Computed values

compound & space group & case & theory & remark & result \\
\hline
PdRb$_{2}$H$_{6}$ & #225 & +1.6% axial strain along [110] at fixed cross-section & DFT (LDA) & - & strain energy 0.160 meV atom⁻¹; σ$_{uniaxial}$ (tensile > 0) 0.455 GPa \\
scheelite-type yttrium orthovanadate & - & (100) in-plane biaxial strain of -2% & MACE-MPA-0+D3(BJ) (machine-learned potential) & - & strain energy 6.160 meV atom⁻¹; average in-plane stress (tensile positive) -4.025 GPa \\
MgSeO4 & I-4 & -0.75% biaxial strain in the (001) plane & MS0 & - & strain energy 0.257 meV atom⁻¹; average in-plane stress (tensile positive) -0.116 GPa \\
InZnF$_{6}$ & #148 & [0001], [1-100] shear strain component = +5.4% & PET-MAD-S 1.6 (machine-learned potential) & - & strain energy 4.474 meV atom⁻¹; shear stress 1.979 GPa \\
CuCaF$_{6}$ & #148 & (0001) in-plane biaxial strain of -1.6% & SevenNet-l3i5 (machine-learned potential) & - & strain energy 0.374 meV atom⁻¹; average in-plane stress (tensile positive) -0.277 GPa \\
Ga$_{2}$In$_{3}$P$_{3}$Sb$_{2}$ & #160 & under uniaxial strain of +3% in the [1-100] direction & hybrid DFT (HSE06) & - & strain energy 5.051 meV atom⁻¹; σ$_{uniaxial}$ (tensile > 0) 2.115 GPa \\
P$_{2}$Se & #11 & +1.5% biaxial strain in (001), no Poisson relaxation & r2SCAN+D3(BJ) & - & strain energy 4.031 meV atom⁻¹; average in-plane stress (tensile positive) 1.957 GPa \\
ordered Mg$_{0.2}$Cd$_{0.8}$O & #82 & under uniaxial strain of -0.75% in the [001] direction & r2SCAN+D4 & - & strain energy 0.074 meV atom⁻¹; σ$_{uniaxial}$ (tensile > 0) -0.197 GPa \\
hexagonal gallium phosphide & - & (11-20) in-plane biaxial strain of +0.5% & DFT (r2SCAN) & - & strain energy 0.620 meV atom⁻¹; average in-plane stress (tensile positive) 0.975 GPa \\
Al$_{2}$Ru & #139 & under uniaxial strain of -0.75% in the [110] direction & MACE-MPA-0 (machine-learned potential) & - & strain energy 0.698 meV atom⁻¹; σ$_{uniaxial}$ (tensile > 0) -2.170 GPa \\
Mg2CdZnO4 & R-3m & +3% uniaxial strain along [0001], other dimensions held & DFT (PBEsol) & - & strain energy 7.781 meV atom⁻¹; σ$_{uniaxial}$ (tensile > 0) 8.535 GPa \\
gallium germanium telluride & #12 & +2.25% axial strain along [100] at fixed cross-section & rVV10 & doubtful: it relaxed to a cell whose proportions differ from the given one's by over 8% & strain energy 3.513 meV atom⁻¹; σ$_{uniaxial}$ (tensile > 0) 1.688 GPa \\
bismuth dioxide & #15 & under uniaxial strain of +1% in the [001] direction & DFT (r2SCAN) & - & strain energy 0.435 meV atom⁻¹; σ$_{uniaxial}$ (tensile > 0) 0.954 GPa \\
AlGa$_{2}$NP$_{2}$ & #119 & under uniaxial strain of +1.5% in the [001] direction & MS-PBEl & - & strain energy 0.960 meV atom⁻¹; σ$_{uniaxial}$ (tensile > 0) 1.424 GPa \\
CuKH$_{2}$ & #12 & +3% axial strain along [001] at fixed cross-section & DFT (r2SCAN) & - & strain energy 1.719 meV atom⁻¹; σ$_{uniaxial}$ (tensile > 0) 1.143 GPa \\
AgCuB$_{2}$S$_{4}$ & #82 & +2.4% biaxial strain in (100), no Poisson relaxation & DFT (r2SCAN) & - & strain energy 12.34 meV atom⁻¹; average in-plane stress (tensile positive) 5.170 GPa \\
ordered In$_{0.8}$Ga$_{0.2}$P & #82 & under uniaxial strain of -4.5% in the [100] direction & r2SCAN+D3(BJ)-ATM & - & strain energy 11.45 meV atom⁻¹; σ$_{uniaxial}$ (tensile > 0) -3.182 GPa \\
Ge3Si11 & R3m & +2.4% uniaxial strain along [1-100], other dimensions held & PET-OMat-S (machine-learned potential) & - & strain energy 6.067 meV atom⁻¹; σ$_{uniaxial}$ (tensile > 0) 3.791 GPa \\
Sc2TeSe & P-6m2 & +4.5% uniaxial strain along [0001], other dimensions held & PET-OMAD-S (machine-learned potential) & - & strain energy 15.94 meV atom⁻¹; σ$_{uniaxial}$ (tensile > 0) 5.095 GPa \\
TaP & I41md & -3.6% uniaxial strain along [001], other dimensions held & HISS+SOC & - & strain energy 21.39 meV atom⁻¹; σ$_{uniaxial}$ (tensile > 0) -12.88 GPa \\
silicon carbide & #12 & under uniaxial strain of -3.6% in the [100] direction & OFR2 & - & strain energy 19.19 meV atom⁻¹; σ$_{uniaxial}$ (tensile > 0) -15.30 GPa \\
TaLaBa$_{2}$O$_{6}$ & #12 & (001) in-plane biaxial strain of -1% & r2SCAN+D3(BJ) & - & strain energy 1.841 meV atom⁻¹; average in-plane stress (tensile positive) -1.849 GPa \\
SrBa$_{2}$O$_{3}$ & #71 & +3% axial strain along [010] at fixed cross-section & DFT (PBEsol) & - & strain energy 6.913 meV atom⁻¹; σ$_{uniaxial}$ (tensile > 0) 3.584 GPa \\
Sc3FeO & Pm-3m & -1.5% biaxial strain in the (111) plane, other dimensions held & PET-OMat-S (machine-learned potential) & - & strain energy 5.975 meV atom⁻¹; average in-plane stress (tensile positive) -3.685 GPa \\